First-principles data

We ran r2SCAN on SrY2Ge2 in P4/mbm and found that its colour CIELAB (L*) is 72, its colour CIELAB (a*) is 2, its colour CIELAB (b*) is -5 and its colour CIELAB (C*) is 5.
When Cu2Au7Ga2 in C2/m is calculated with r2SCAN, the colour CIELAB (L*) is 86, the colour CIELAB (a*) is 4, the colour CIELAB (b*) is 10 and the colour CIELAB (C*) is 11.
When Al3NiSc in Pnma is calculated with r2SCAN, the colour CIELAB (L*) is 76, the colour CIELAB (a*) is 2, the colour CIELAB (b*) is -3 and the colour CIELAB (C*) is 4.
We ran r2SCAN on SnInPt2Ba in P21/m and found that its colour CIELAB (L*) is 82, its colour CIELAB (a*) is -5, its colour CIELAB (b*) is 17 and its colour CIELAB (C*) is 18.
When In2Zn2Rh3 in C2/m is calculated with r2SCAN, the colour CIELAB (L*) is 77, the colour CIELAB (a*) is 1, the colour CIELAB (b*) is 7 and the colour CIELAB (C*) is 7.
When Ba3Pd2In9 in Immm is calculated with r2SCAN, the colour CIELAB (L*) is 80, the colour CIELAB (a*) is 0.00, the colour CIELAB (b*) is 1 and the colour CIELAB (C*) is 1.
We ran r2SCAN on CuRhLaCa in Amm2 and found that its colour CIELAB (L*) is 78, its colour CIELAB (a*) is 2, its colour CIELAB (b*) is 8 and its colour CIELAB (C*) is 8.
We ran r2SCAN on Zn3Fe2Hf3 in P-62m and found that its colour CIELAB (L*) is 79, its colour CIELAB (a*) is 3, its colour CIELAB (b*) is 1 and its colour CIELAB (C*) is 3.
When Ga4Pd4La3 in Immm is calculated with r2SCAN, the colour CIELAB (L*) is 75, the colour CIELAB (a*) is 4, the colour CIELAB (b*) is 6 and the colour CIELAB (C*) is 7.
We ran r2SCAN on NiCaAs in I41md and found that its colour CIELAB (L*) is 77, its colour CIELAB (a*) is 0.00, its colour CIELAB (b*) is 14 and its colour CIELAB (C*) is 14.
We ran r2SCAN on AlTm in Pbcm and found that its colour CIELAB (L*) is 79, its colour CIELAB (a*) is 2, its colour CIELAB (b*) is 3 and its colour CIELAB (C*) is 4.
We ran r2SCAN on GaIr2Mn2Ti2Ge in P-4m2 and found that its colour CIELAB (L*) is 75, its colour CIELAB (a*) is -1, its colour CIELAB (b*) is 2 and its colour CIELAB (C*) is 2.
When Ga4In5Cd in P4/mmm is calculated with r2SCAN, the colour CIELAB (L*) is 96, the colour CIELAB (a*) is 0.00, the colour CIELAB (b*) is 0.00 and the colour CIELAB (C*) is 0.00.
We ran r2SCAN on AgAl6 in P-1 and found that its colour CIELAB (L*) is 93, its colour CIELAB (a*) is -1, its colour CIELAB (b*) is -2 and its colour CIELAB (C*) is 2.
When Rh2V3Nb3 in R32 is calculated with r2SCAN, the colour CIELAB (L*) is 87, the colour CIELAB (a*) is -2, the colour CIELAB (b*) is 5 and the colour CIELAB (C*) is 5.
We ran r2SCAN on IrRh5Ta4 in P-1 and found that its colour CIELAB (L*) is 80, its colour CIELAB (a*) is 1, its colour CIELAB (b*) is 0.00 and its colour CIELAB (C*) is 1.
When rock-salt CeSb is calculated with r2SCAN+rVV10, the colour CIELAB (L*) is 69, the colour CIELAB (a*) is -2, the colour CIELAB (b*) is 2 and the colour CIELAB (C*) is 2.
When InMgY in P63/mmc is calculated with r2SCAN, the colour CIELAB (L*) is 81, the colour CIELAB (a*) is 2, the colour CIELAB (b*) is -3 and the colour CIELAB (C*) is 3.
When Au2Y5Sb in I4/mcm is calculated with r2SCAN, the colour CIELAB (L*) is 73, the colour CIELAB (a*) is 1, the colour CIELAB (b*) is 10 and the colour CIELAB (C*) is 10.
We ran r2SCAN on ordered LaIr2Ga1.5Al0.5 in P-4m2 and found that its colour CIELAB (L*) is 78, its colour CIELAB (a*) is 1, its colour CIELAB (b*) is -2 and its colour CIELAB (C*) is 3.
We ran r2SCAN on IrRhCr4 in F-43m and found that its colour CIELAB (L*) is 85, its colour CIELAB (a*) is 0.00, its colour CIELAB (b*) is -2 and its colour CIELAB (C*) is 2.
When Sn2In2Ba in I4/mmm is calculated with r2SCAN, the colour CIELAB (L*) is 81, the colour CIELAB (a*) is 0.00, the colour CIELAB (b*) is -2 and the colour CIELAB (C*) is 2.
When YThPd2 in Amm2 is calculated with r2SCAN, the colour CIELAB (L*) is 75, the colour CIELAB (a*) is -1, the colour CIELAB (b*) is 5 and the colour CIELAB (C*) is 5.
We ran r2SCAN on Pt2CrAl in P4/mmm and found that its colour CIELAB (L*) is 82, its colour CIELAB (a*) is -4, its colour CIELAB (b*) is 5 and its colour CIELAB (C*) is 7.